rev-vdW-DF2 run on W (Ibam) finished: electronic density of states near the Fermi level (within about 0.2 eV) = 0.982 states/eV per atom
HISS run on Zn2Cu (P4/nmm), -3.6% biaxial strain in the (001) plane, other dimensions held finished: frequency of the lowest Γ-point optical mode (negative values denote imaginary frequencies) = 97.32 cm^-1